First-principles data

We ran HSE06 ΔSCF on r²SCAN+rVV10 geometries on a Sb atom (in C5H14OSbSeSi; bonded to O and Se, and to O of the surface) of the adsorbed product of the step O-Sb(OEt)2* + Se(SiMe3)2 → O-Sb(OEt)(Se(SiMe3))* + SiMe3(OEt) (earlier: Sb(OEt)3 binds at O-H and loses OEt as EtOH) on α-cristobalite SiO2 (101) with silanol number αOH = 4.9 nm⁻² (single silanols) (θ = 0.61 nm⁻²) (remark: not checked against measurements; the product may have lower forms; less sure, as electrons probably drifted into a level that the hole pulls down) and found that its core-level Sb 3d5/2 binding-energy shift (relative to Sb bonded to 3 O in gaseous Sb(OEt)3) is -0.04 eV.